rev-vdW-DF2 gives AcHBr₂ (space group P6₃/mmc) an E_f of -1.66 eV atom⁻¹.
r²SCAN predicts that the barium lead tin oxide Ba₂PbSnO₆ (space group Fm-3m) has an E_f of -2.18 eV atom⁻¹.
optB86b-vdW predicts that SrSiI (space group P-3m1) has an E_f of -0.99 eV atom⁻¹.
r²SCAN gives the tantalum molybdenum boride TaMoB₂ (space group Amm2) an E_f of -0.71 eV atom⁻¹.